Crystal & Space group & Case & Theory & Remark & Result \\
\hline
second intermediate in the aqueous oxidation of the Si-Si bond of SiHF2-SiH3 (a cluster model of silicon) by HO2⁻ & - & 3 further explicit waters, etchant at 1 mol/L, multistep oxidation; at this point: with the bond whole & ωB97M-V/SMD//B3LYP-D4 & - & Si-Si Wiberg bond order (bond to the leaving group) 0.90; IAO partial charge of the central Si 1.26 e; IAO charge on the leaving Si 0.45 e \\
Cu monomer on Rh(100) & - & - & r2SCAN+rVV10 & this method missed its lab check on barriers; the program warned about an electronic state & adatom migration barrier for hopping in the most favorable direction 0.656 eV \\
titanium monosilicide & Pnma & copper substituting for titanium (Cu_Ti) & DFT (r2SCAN) & not checked against measurements & defect formation energy relative to the lowest-energy Cu site at the Ti-rich limit where a native defect becomes spontaneous 4.58 eV; defect formation energy relative to the lowest-energy Cu site at the Si-rich limit where a native defect becomes spontaneous 0.00 eV; formation energy relative to the most stable Cu site, at the midpoint of the chemical potential range 1.07 eV \\
gas-phase reaction Ru(EtCp)Et(CO)2 → Ru(EtCp)(CO)2 + Et & - & - & CCSD(T)//PBE0-D3(BJ) & not checked against measurements & bond dissociation energy at 298 K (as an enthalpy) 231.4 kJ mol⁻¹ \\
bixbyite indium oxide & Ia-3 & vanadium substituting for indium, ground-state configuration in each charge state & DD-r2SCAN & not checked against measurements & ε(+/0) − Ev 2.57 eV; pressure derivative of the (+1/0) level position above the valence-band maximum 12 meV/GPa; linear pressure coefficient of E_CBM − ε(+1/0) 23 meV/GPa \\
aqueous cleavage of the Si-O bond of Si(OH)3-OPO(OH)2 (a cluster model of phosphosilicate glass) by HF with H3O⁺ & - & with 3 extra water molecules treated explicitly, 1 mol L⁻¹ preassembled etchant, via an associative pathway & LC-ωPBE-D3(BJ)/SMD//B3LYP-D4 & this method missed its lab check & overall free-energy barrier ΔG‡ (25 °C, largest climb from the reactants or any earlier minimum) 34.6 kJ mol⁻¹; base-10 logarithm of the per-bond Eyring rate in s⁻¹ at 25 °C and a pre-associated etchant concentration of 1 mol L⁻¹ 6.7 \\
wurtzite Al0.75Sc0.25N:Zr with 12.5% cation-site substitution and 4.17% of cation sites vacant for charge compensation & - & unstressed, disorder represented by a single Al28Sc12Zr6N48 quasirandom cell & DFT (LDA) & the same calculation in r2SCAN+rVV10 missed its lab check & ε∞ perpendicular to c 5.76; high-frequency relative permittivity ε∞ along c 6.10 \\
4H-SiC & P63mc & interstitial Si, net spin 0 μB at charge +4 and 1 μB at charge +3, in a metastable form at charge +4 & hybrid DFT (HSE06) & one charge is never the lowest (negative U); an unsure charge correction; such values missed their lab check & emission bandwidth at 0 K for electron capture by a center of charge +4 0.37 eV \\
SiH3(NMe2) adsorbed on bare Si0.5Ge0.5(100), with buckled dimers (p(2×2)) & - & adsorbed without dissociation, 0.82/nm² & r2SCAN+rVV10 & one random arrangement of the alloy; at best metastable, as a reacted form is lower in r2SCAN+rVV10 & adsorbate net charge from Bader analysis -0.12 e; VL shift upon adsorption -0.97 eV \\
freestanding (001)-oriented antipolar Pbca HfO2 thin film with a thickness of 6 cation layers & - & 2 adsorbed H2O per face per 52 Å² surface unit cell, indices based on a 10.0 × 5.2 × 5.0 Å unit cell & r2SCAN+rVV10 & not checked against measurements; sensitive to the arrangement of H & abs(E_vac(top face) − E_vac(bottom face)) 0.39 eV; ΔIP vs. bare film (bulk VBM reference, mean of both surfaces) -0.56 eV \\
FSG (SiOF) with 7 at.% F (modeled as Si36F8O68) & - & reaction Si-F + HBr → Si-Br + HF of one molecule with one Si-F bond, one representative bond, length 1.57 Å, reacting Si center with 1 F and 3 O neighbors, departing F with 1 Si & PBE0-D3(BJ) on r2SCAN+rVV10 geometries & not checked against measurements; the glass is a bond-switching model & pre-reactive complex energy relative to the separated reactants (free molecule and empty glass) -0.39 eV \\
stack of α-In2Se3 (fourfold side down), α-In2Se3 (fourfold side down) and α-In2Se3 (fourfold side up) (bottom to top) in AbBcA CaAbC BaCcB stacking & - & stacking notation starts at the bottom, capitals mark anions & r2SCAN+rVV10 & not checked against measurements & in-plane lattice parameter a constrained to the monolayer value 4.028 Å; magnitude of the electrostatic potential step across a lone α-In2Se3 layer on this lattice 1.364 V \\